Computed values

monoclinic indium gallium zinc oxide in P2/m, no. 10, Zn–Zn defect pair (ZnGa–ZnGa), cations ordered, energetically most favourable configuration at each charge / HSE (remark: the supercell may bias an open shell's anisotropy; not checked against measurements) / slope of the formation energy with tensile biaxial strain in the (001) plane (charge 0): -45 meV/% / slope of the formation energy with tensile strain under uniaxial stress along [100] (charge 0): -13 meV/%
monoclinic gallium sesquioxide, C–C defect pair (CO–CO), ground-state configuration in each charge state / r²SCAN (remark: the supercell may bias an open shell's anisotropy; not checked against measurements) / slope of the formation energy with tensile biaxial strain in the (001) plane (charge -1, Fermi level at the valence band top): -249 meV/% / slope of the formation energy with tensile strain under uniaxial stress along [100] (charge -1, Fermi level at the valence band top): -100 meV/%
θ-aluminum(III) oxide in C2/m, no. 12, missing O atom (VO), ground-state configuration in each charge state / r²SCAN (remark: the supercell may bias an open shell's anisotropy; not checked against measurements) / slope of the formation energy with tensile biaxial strain in the (001) plane (charge -1, Fermi level at the valence band top): 21 meV/% / slope of the formation energy with tensile strain under uniaxial stress along [100] (charge -1, Fermi level at the valence band top): -19 meV/%
monoclinic HfO2 in P21/c, interstitial Cu, in its lowest form at each charge / r²SCAN (remark: the supercell may bias an open shell's anisotropy; not checked against measurements) / slope of the formation energy with tensile biaxial strain in the (001) plane (charge +2, Fermi level at the valence band top): -115 meV/% / slope of the formation energy with tensile strain under uniaxial stress along [100] (charge +2, Fermi level at the valence band top): -32 meV/%